| Formula | Symmetry | Method | Remark | Result |
|---|---|---|---|---|
| Cs2LaPu3O12 | C2/m, monoclinic | r²SCAN+U | - | minimum plutonium–oxygen bond distance d_min 1.82 Å; minimum lanthanum–oxygen bond distance d_min 2.35 Å; minimum cesium–oxygen bond distance d_min 3.11 Å |
| SbAsTe3 | Pnma, orthorhombic | r²SCAN+rVV10 | - | convex hull distance ΔE_hull 31 meV/atom; cohesive energy per atom 2.71 eV per atom; volumetric mass density 5.98 g cm⁻³; formation energy with SOC -0.030 eV per atom |
| LaCuZn | P-62m, hexagonal | r2SCAN meta-GGA | - | ρλ figure of merit along the worst transport axis 17.8 ×10⁻¹⁶ Ω m² |
| Sr2IrGe | Amm2 | r2SCAN meta-GGA | metallic, and in good metals electrons carry most of the heat | Wiedemann–Franz estimate of κ_e at T = 300 K 22 W/m-K; ratio of bulk to shear moduli (K/G) 2.18; longitudinal speed of sound 3.42 km/s; S-wave velocity V_S 1.82 km/s; average sound velocity 2.04 km/s; T_Debye 200 K; amorphous limit of the lattice thermal conductivity 0.43 W/m-K |